With r²SCAN, we obtain for Ra2Ge (space group Pnma) an electric field gradient V_zz at Ge of 1.10 ×10²¹ V/m², a η of the EFG at Ge of 0.27, a Ge quadrupolar coupling magnitude of 5.20 MHz and a frequency of the uppermost Ge NQR line of 0.862 MHz.